Calculated properties

Within r2SCAN+rVV10, the band of the O-H stretch of OH bonded to Ru and Si (one mode per cell) at the reacting site after the step O-Ru(C5H5)* + HCOOH → O-Ru(O2CH)* + CpH (earlier: RuCp2 binds at O-H and loses Cp as CpH) on α-cristobalite SiO2(101) surface with 4.9 single silanol groups per nm² (1.6 nm² cell) (remark: such values missed their lab check in r2SCAN+rVV10; the product may have lower forms) is found to have a harmonic vibrational wavenumber ν̃ of 3771 cm^-1, a Morse-estimated fundamental ν_01 of 3583 cm^-1 and a harmonic band position after H → D exchange of 2745 cm^-1.